* PdYGe in Imm2, crystal structure from r2SCAN, cell edges a, c, b in order of increasing length: r2SCAN+SOC + Boltzmann transport with a constant mean free path (remark: not checked against measurements) orbital MR (B ⊥ I, Bλ = 100 T nm, three-axis average) 3.7 %, orbital MR (B ⊥ I, Bλ = 1000 T nm, three-axis average) 92 %, longitudinal orbital MR ratio [ρ(B) − ρ(0)]/ρ(0) at Bℓ = 100 T nm, three-axis mean 1.3 %, longitudinal orbital MR ratio [ρ(B) − ρ(0)]/ρ(0) at Bℓ = 1000 T nm, three-axis mean 21 %
* In$_4$Pd$_2$Y$_5$ in Pbam, DFT-r2SCAN optimised structure, c$_0$ < a$_0$ < b$_0$: r2SCAN+SOC + Boltzmann transport with a constant mean free path (remark: not checked against measurements) orbital MR (B ⊥ I, Bλ = 100 T nm, three-axis average) 4.9 %, orbital MR (B ⊥ I, Bλ = 1000 T nm, three-axis average) 100 %, longitudinal orbital MR ratio [ρ(B) − ρ(0)]/ρ(0) at Bℓ = 100 T nm, three-axis mean 1.2 %, longitudinal orbital MR ratio [ρ(B) − ρ(0)]/ρ(0) at Bℓ = 1000 T nm, three-axis mean 12 %
* B2 RuAl in Pm-3m, r2SCAN structure: PBEsol + Boltzmann transport with a constant mean free path (remark: not checked against measurements) orbital MR (B ⊥ I, Bλ = 100 T nm, three-axis average) 0.40 %, orbital MR (B ⊥ I, Bλ = 1000 T nm, three-axis average) 14 %, longitudinal orbital MR ratio [ρ(B) − ρ(0)]/ρ(0) at Bℓ = 100 T nm, three-axis mean 0.11 %, longitudinal orbital MR ratio [ρ(B) − ρ(0)]/ρ(0) at Bℓ = 1000 T nm, three-axis mean 2.3 %
* RuYB$_2$ in Pnma, at the r2SCAN equilibrium geometry, lattice constants ordered b < a < c: r2SCAN+SOC + Boltzmann transport with a constant mean free path (remark: not checked against measurements) orbital MR (B ⊥ I, Bλ = 100 T nm, three-axis average) 2.6 %, orbital MR (B ⊥ I, Bλ = 1000 T nm, three-axis average) 77 %, longitudinal orbital MR ratio [ρ(B) − ρ(0)]/ρ(0) at Bℓ = 100 T nm, three-axis mean 0.85 %, longitudinal orbital MR ratio [ρ(B) − ρ(0)]/ρ(0) at Bℓ = 1000 T nm, three-axis mean 16 %
* Rh$_5$Ti$_3$ in Pbam, DFT-r2SCAN optimised structure, c$_0$ < a$_0$ < b$_0$: r2SCAN + Boltzmann transport with a constant mean free path (remark: not checked against measurements) orbital MR (B ⊥ I, Bλ = 100 T nm, three-axis average) 2.1 %, orbital MR (B ⊥ I, Bλ = 1000 T nm, three-axis average) 42 %, longitudinal orbital MR ratio [ρ(B) − ρ(0)]/ρ(0) at Bℓ = 100 T nm, three-axis mean 0.83 %, longitudinal orbital MR ratio [ρ(B) − ρ(0)]/ρ(0) at Bℓ = 1000 T nm, three-axis mean 16 %
* Ni$_{12}$K$_2$As$_7$ in P$\bar{6}$, structure optimized with r2SCAN: r2SCAN+SOC + Boltzmann transport with a constant mean free path (remark: not checked against measurements) orbital MR (B ⊥ I, Bλ = 100 T nm, three-axis average) 2.7 %, orbital MR (B ⊥ I, Bλ = 1000 T nm, three-axis average) 78 %, longitudinal orbital MR ratio [ρ(B) − ρ(0)]/ρ(0) at Bℓ = 100 T nm, three-axis mean 1.4 %, longitudinal orbital MR ratio [ρ(B) − ρ(0)]/ρ(0) at Bℓ = 1000 T nm, three-axis mean 27 %
* Ti$_6$O in P$\bar{3}$1m, structure optimized with r2SCAN: LAK + Boltzmann transport with a constant mean free path (remark: not checked against measurements) orbital MR (B ⊥ I, Bλ = 100 T nm, three-axis average) 1.2 %, orbital MR (B ⊥ I, Bλ = 1000 T nm, three-axis average) 25 %, longitudinal orbital MR ratio [ρ(B) − ρ(0)]/ρ(0) at Bℓ = 100 T nm, three-axis mean 0.70 %, longitudinal orbital MR ratio [ρ(B) − ρ(0)]/ρ(0) at Bℓ = 1000 T nm, three-axis mean 11 %
* In$_2$RhBa in Cmcm, crystal structure from r2SCAN, cell edges a, c, b in order of increasing length: r2SCAN + Boltzmann transport with a constant mean free path (remark: not checked against measurements) orbital MR (B ⊥ I, Bλ = 100 T nm, three-axis average) 2.6 %, orbital MR (B ⊥ I, Bλ = 1000 T nm, three-axis average) 56 %, longitudinal orbital MR ratio [ρ(B) − ρ(0)]/ρ(0) at Bℓ = 100 T nm, three-axis mean 1.1 %, longitudinal orbital MR ratio [ρ(B) − ρ(0)]/ρ(0) at Bℓ = 1000 T nm, three-axis mean 15 %
* Ga$_9$Rh$_2$ in Pc, at the r2SCAN equilibrium geometry, lattice constants ordered b < a < c: LAK + Boltzmann transport with a constant mean free path (remark: not checked against measurements) orbital MR (B ⊥ I, Bλ = 100 T nm, three-axis average) 3.0 %, orbital MR (B ⊥ I, Bλ = 1000 T nm, three-axis average) 64 %, longitudinal orbital MR ratio [ρ(B) − ρ(0)]/ρ(0) at Bℓ = 100 T nm, three-axis mean 1.3 %, longitudinal orbital MR ratio [ρ(B) − ρ(0)]/ρ(0) at Bℓ = 1000 T nm, three-axis mean 24 %
* Al$_3$Os$_2$ in I4/mmm, structure optimized with r2SCAN: LAK + Boltzmann transport with a constant mean free path (remark: not checked against measurements) orbital MR (B ⊥ I, Bλ = 100 T nm, three-axis average) 0.42 %, orbital MR (B ⊥ I, Bλ = 1000 T nm, three-axis average) 21 %, longitudinal orbital MR ratio [ρ(B) − ρ(0)]/ρ(0) at Bℓ = 100 T nm, three-axis mean 0.12 %, longitudinal orbital MR ratio [ρ(B) − ρ(0)]/ρ(0) at Bℓ = 1000 T nm, three-axis mean 7.0 %
* Sn$_4$Au$_3$Li in P6$_3$mc, structure optimized with r2SCAN: r2SCAN+SOC + Boltzmann transport with a constant mean free path (remark: not checked against measurements) orbital MR (B ⊥ I, Bλ = 100 T nm, three-axis average) 4.4 %, orbital MR (B ⊥ I, Bλ = 1000 T nm, three-axis average) 95 %, longitudinal orbital MR ratio [ρ(B) − ρ(0)]/ρ(0) at Bℓ = 100 T nm, three-axis mean 0.80 %, longitudinal orbital MR ratio [ρ(B) − ρ(0)]/ρ(0) at Bℓ = 1000 T nm, three-axis mean 9.8 %
* CoYSi$_2$ in Cmcm, DFT-r2SCAN optimised structure, c$_0$ < a$_0$ < b$_0$: HSE06 + Boltzmann transport with a constant mean free path (remark: not checked against measurements) orbital MR (B ⊥ I, Bλ = 100 T nm, three-axis average) 1.1 %, orbital MR (B ⊥ I, Bλ = 1000 T nm, three-axis average) 35 %, longitudinal orbital MR ratio [ρ(B) − ρ(0)]/ρ(0) at Bℓ = 100 T nm, three-axis mean 0.54 %, longitudinal orbital MR ratio [ρ(B) − ρ(0)]/ρ(0) at Bℓ = 1000 T nm, three-axis mean 15 %